Calculated properties

[r2SCAN+rVV10] Mg₂LaNbO₆ (I4/m, No. 87): volume per atom = 13.8 Å^3/atom
[PET-MAD-S 1.6 (machine-learned potential)] Mg₃CdSSeTe₂ (Cm, No. 8), at 2 GPa: volume per atom = 28.1 Å^3/atom
[GGA-PBEsol] ZrTiPd (Cmcm, No. 63): volume per atom = 17.6 Å^3/atom
[BEEF-vdW] Ra₂YPO₆ (Fm-3m, No. 225): volume per atom = 13.8 Å^3/atom
[LDA] Cs4TeSeS4 (Cm): volume per atom = 32.0 Å^3/atom
[vdW-DF-cx] Zr₂Nb (I4/mmm, No. 139): volume per atom = 20.4 Å^3/atom
[GGA-PBEsol] TiCu₃ (Fm-3m, No. 225): volume per atom = 12.4 Å^3/atom
[LDA] ScZnAlO4 (R3m): volume per atom = 10.5 Å^3/atom